Computed values

The etch step *GaF + *N + HF(g) + H2O(g) → *GaF-F + *N-H + H2O(g) (HF splitting its H-F bond over GaF and N, with H2O as the proton's relay) on GaN(10-10), with one F on each top Ga and one H on each top N (0.99 nm² slab cell) was studied in RPBE//r2SCAN+rVV10 (remark: not checked against measurements), where its barrier height measured from the adsorbed state equals 3.00 eV, its transition state energy with respect to the separated reactants equals 2.43 eV and its E_a,rev (from the adsorbed products) equals 0.23 eV. Within PBE0-D3(BJ)//ωB97X-D3(BJ), dissociative electron capture by gaseous CFCl₂I to give CCl₂I + F⁻ (remark: not checked against measurements) is found to have a thermochemical reaction threshold ΔE(0 K) of 1.02 eV. the reaction [Au(H₂O)₂]⁺ + I⁻ ⇌ [AuI(H₂O)] + H₂O in aqueous solution was studied in ωB97M-V/SMD//B3LYP-D4 with 12 explicit outer waters plus a DLPNO-CCSD(T) correction found without them (remark: the same calculation in ωB97M-V/SMD missed its lab check; the method's mean absolute error on like measurements is 2.3 log units), where its log K for binding at 25 °C equals 13.6. the gas-phase dissociative ionization e⁻ + InMe2(NHtBu) → InMe(NHtBu) + CH3⁺ + 2 e⁻ was studied in ωB97M-V//ωB97X-D3(BJ) (remark: not checked against measurements), where its thermochemical reaction threshold ΔE(0 K) equals 12.51 eV. Li₂AgIn [F4̄3m, No. 216] (monocrystalline, zero surface specularity, mean over crystallographic orientations) was studied in RPBE + a Boltzmann size-effect model (remark: not checked against measurements; its bulk resistivity comes from a calculation that missed its lab check), where its resistivity of a 5 nm wide square wire at 295 K equals 29.7 uOhm cm, its resistivity of a 10 nm wide square wire at 295 K equals 19.5 uOhm cm, its resistivity of a 20 nm wide square wire at 295 K equals 14.4 uOhm cm and its resistivity of a 50 nm wide square wire at 295 K equals 11.5 uOhm cm. Within HSE06 (partly with r2SCAN force constants) + T-matrix and Boltzmann transport, Mg incorporated on the Ge sublattice in zincblende GeSi (ordered structure, -2 charge state, defect concentration 1×10²⁰ cm⁻³, electron-phonon scattering neglected) (remark: the same calculation in r2SCAN missed its lab check on dopants that give free carriers; the change in the bonds probably reaches beyond the atoms calculated; the real, disordered material conducts heat much less well) is found to have a lattice contribution to the thermal conductivity at 200 K of 75.2 W/(m·K), a lattice contribution to the thermal conductivity at 400 K of 44.5 W/(m·K) and a lattice contribution to the thermal conductivity at 600 K of 33.5 W/(m·K). polar orthorhombic (Pca21) ZrO2 with Al on 6.25% of the cation sites, Ga on 6.25% of the cation sites and compensating vacancies on 3.12% of the O sites (stress-free, one quasi-random Zr28Al2Ga2O62 cell, single domain, axis 1 the long one and 3 along the polarization as counted from fluorite) was studied in PBEsol (remark: not checked against measurements; the polar phase is strongly distorted), where its e33 equals -1.26 C m⁻², its e31 equals -0.50 C m⁻², its e32 equals -1.43 C m⁻², its e15 equals -0.09 C m⁻² and its e24 equals 0.92 C m⁻². Within PBE0-D3(BJ), the gas-phase reaction ZnMe(SiMe3) → ZnMe + SiMe3 is found to have a bond dissociation enthalpy at 298 K of 267.6 kJ mol⁻¹ and an entropy change of the reaction at 298 K and 1 bar of 155 J/(mol K). Within HSE06, wurtzite AlN containing 16.7 at.% ytterbium relative to total cations (zero pressure, one Al₄₀Yb₈N₄₈ SQS) (remark: the same calculation in r2SCAN+rVV10 missed its lab check) is found to have an ε_∞,⊥ of 4.50 and a high-frequency relative permittivity ε_∞ along c of 4.66. the dissociation of adsorbed CHCCHCC into adsorbed CCCHCC and H on the Al/Rh-terminated RhAl(110) surface was studied in harmonic transition-state theory on RPBE//rev-vdW-DF2, where its log10 k_fwd (s⁻¹) at 200 °C equals 3.2, its log10 k_fwd (s⁻¹) at 300 °C equals 5.0, its log10 k_fwd (s⁻¹) at 400 °C equals 6.3 and its common logarithm of the rate constant of the back reaction in s⁻¹ per site, at 300 °C and unit coverages equals 6.5. Within HSE06, Al incorporated on the Hf sublattice in polar orthorhombic HfO₂ [Pca2₁, No. 29] (charge +1, spin 1, about C1 symmetry, nucleus: O with 3 Hf at 2.02 to 2.20 Å, 2.65 Å from the atom with the most spin) (remark: a lower, rearranged state exists; the electron may be partly the host's own) is found to have an isotropic ¹⁷O hyperfine constant A_iso of -4.42 MHz, an A_dip(¹⁷O) (A∥ = A_iso + 2A_dip) of -4.88 MHz, an eQV_zz/h at the ¹⁷O nucleus of 1.92 MHz, a η_EFG of 0.51, a site spin magnetisation (Voronoi-cell integration) of 0.055 electrons and a s-projected spin magnetization within the atom's PAW sphere of 0.002 electrons. the gas-phase ligand-exchange reaction WF₆ + Al(CH₃)₃ → W(CH₃)F₅ + Al(CH₃)₂F was studied in ωB97M-V//ωB97X-D3(BJ), where its Eckart-barrier tunneling enhancement factor at the highest saddle point at 100 °C equals 1, its Eckart-barrier tunneling enhancement factor at the highest saddle point at 200 °C equals 1, its Eckart-barrier tunneling enhancement factor at the highest saddle point at 300 °C equals 1 and its Eckart-barrier tunneling enhancement factor at the highest saddle point at 400 °C equals 1.